DFT results

compound  symmetry  method  calculated smallest direct gap [eV]
SiGe  R-3m, no. 166  DFT-PBE  0.840